First-principles data

| Compound | Case | Method | Remark | ΔE_seg of the lowest-energy segregation site vs. the most stable bulk Ir site (negative = favourable) [eV] |
|---|---|---|---|---|
| Si at the Σ5 [001] symmetric tilt grain boundary with (210) boundary plane in fcc Ir | solute coverage of 1.21 nm⁻² | r2SCAN meta-GGA | this method missed its lab check | -1.28 |